Q: What does PET-OMAD-S (machine-learned potential) give for Ge6SiC (P3m1, #156) (+1.5% biaxial strain in the (0001) plane, other dimensions held) (remark: without LO-TO splitting)?
A: The highest zone-center phonon is 606 cm⁻¹.

Task: estimate the r2SCAN result for GaNaCs2Br6 (Fm-3m, #225) (remark: without LO-TO splitting).
Answer: highest zone-center phonon 179 cm⁻¹